DFT results

Task: estimate the BLYP result for corundum-type In<sub>2</sub>O<sub>3</sub> (under +6.75% shear between [1-100] and [11-20]) (remark: doubtful).
Answer: hole effective mass m<sub>h</sub>* harmonically averaged over directions 1.500 m_0